Calculated properties

(001)-oriented anatase TiO2 after surface hydroxylation (4.7 × 10¹⁴ terminal OH groups/cm²), Ti atom (in F2HOTi; bonded to 2 F and O, and to 2 O of the surface) of the adsorbed product of the step O-TiF3* + H2O → O-TiF2(OH)* + HF (earlier: TiF4 binds at O-H and loses F as HF), adsorbed at a surface density of 0.78 × 10¹⁴ per cm² by PBEsol ΔSCF on r2SCAN+rVV10 geometries (remark: not checked against measurements; the real surface's full reconstruction is left out; the product may have lower forms; less sure, as electrons probably drifted into a level that the hole pulls down; less sure for a transition metal in a compound) -> Ti 2p3/2 CLS relative to Ti coordinated to 4 F in an isolated TiF4 molecule -3.54 eV